First-principles data

r2SCAN+rVV10 predicts that hexagonal Gd1 H2 I4 U1 (space group P-6m2) (600 K) has a median speed (heat carriers along the worst direction) of 1.3 km/s and a median lifetime (heat carriers along the worst direction) of 41 ps.
r2SCAN gives monoclinic Al1 Cs2 O10 P3 (space group P2_1/c) a highest phonon frequency of 1296 cm-1, a highest longitudinal phonon frequency at gamma of 1296 cm-1, a mean phonon frequency of 484 cm-1, a Debye temperature of the mean phonon frequency of 928 K, a widest phonon gap of 119 cm-1 and a zero point energy of 90.0 meV/atom.
r2SCAN predicts that monoclinic Cu2 Ge1 S2 Te2 Zn1 (space group C2) (300 K) has a lattice thermal conductivity of 6.3 W/(m K), an isotopically pure lattice thermal conductivity of 6.5 W/(m K), a lattice thermal conductivity in 100 nm grains of 2.9 W/(m K), a lattice thermal diffusivity of 3.7 mm²/s, an isochoric heat capacity of 1.72 MJ/(m³ K) and a heat capacity weighted anharmonic linewidth percent of frequency of 2.1.
r2SCAN+U and HSE06 predicts that triclinic Ba2 Mo1 Nd1 O6 (space group P-1) has a static dielectric constant of 39.5.
r2SCAN predicts that monoclinic Al2 Ca1 H1 La1 Mg1 O13 Si3 (space group P2_1/m) has a rms displacement along one axis at 298 K (O) of 0.078 Å.
HSE06+SOC gives holes in the valence band of monoclinic zinc hydrogen sulfate (Zn(HSO4)2) (space group P2_1/c) a highest power factor over relaxation time (300 K) of 6.1 ×10¹⁰ W/(m K² s), a highest power factor over relaxation time (600 K) of 12 ×10¹⁰ W/(m K² s) and a highest power factor over relaxation time (900 K) of 14 ×10¹⁰ W/(m K² s).
r2SCAN gives orthorhombic P1 V1 Zr1 (space group Pnma) a highest mode slope of 3.5 cm-1/GPa, a highest mode Gruneisen parameter of 1.66, a least Gruneisen parameter of modes from 50 cm-1 of 1.08 and a bulk modulus of 185 GPa.
r2SCAN predicts that SrBiVO5 (space group P-1) (at 300 K) has a median free path (heat carriers) of 24 nm, a median speed (heat carriers) of 2.3 km/s and a median lifetime (heat carriers) of 9.8 ps.
r2SCAN predicts that cubic Ag1 Cr4 Se8 Zn1 (space group F-43m) has a formation energy of -0.76 eV per atom.
r2SCAN gives hexagonal Ga1 O1 P1 Sr1 (space group P6_3mc) (600 K) a frequency below which heat is carried (50%) of 70 cm-1 and a frequency below which heat is carried (90%) of 156 cm-1.
r2SCAN predicts that CaSbF5 (space group P21/c) has a static dielectric constant of 10.8.
r2SCAN+rVV10 gives BaMnS2 (space group Cmcm) a percent change of axes for 1 percent of volume (a) of 0.25, a percent change of axes for 1 percent of volume (b) of 0.23 and a percent change of axes for 1 percent of volume (c) of 0.52.
HSE06+SOC predicts that tetragonal Ba1 Pd1 Te1 (space group I4_1md) has a undoped conductivity over relaxation time (a, 600 K) of 0.00037 ×10¹⁸ per Ω m s, a undoped conductivity over relaxation time (a, 900 K) of 0.025 ×10¹⁸ per Ω m s, a undoped conductivity over relaxation time (c, 600 K) of 0.0011 ×10¹⁸ per Ω m s and a undoped conductivity over relaxation time (c, 900 K) of 0.052 ×10¹⁸ per Ω m s.
r2SCAN gives monoclinic In1 La2 O6 Sc1 (space group P2_1/c) (300 K) a frequency below which heat is carried in 100 nm grains (50%) of 67 cm-1 and a frequency below which heat is carried in 100 nm grains (90%) of 185 cm-1.
r2SCAN predicts that rhombohedral germanium monoselenide (GeSe) (space group R3m) has a mean longitudinal polar phonon of 23 meV.
r2SCAN predicts that LaNi2As2 (space group I4/mmm) has a nearest neighbours (Ni–As) of 2.36 Å and a nearest neighbours (La–As) of 3.23 Å.